Computed values

| compound | space group | functional | second-order elastic constant C33 [GPa] | second-order elastic constant C44 [GPa] | Poisson's ratio (Voigt–Reuss–Hill average) | aggregate compressional wave velocity VP [km s⁻¹] | aggregate shear-wave velocity VS [km s⁻¹] | θD from the mean sound velocity [K] |
|---|---|---|---|---|---|---|---|---|
| ordered YTe₀.₅S₀.₅ | P6₃/mmc, #194 | HSE03 | 138.2 | 69.07 | 0.257 | 5.004 | 2.861 | 325.4 |
| CuIn₆NiPd₄ | I4/mmm, #139 | DFT (PBEsol) | 154.6 | 56.57 | 0.382 | 4.137 | 1.811 | 238.6 |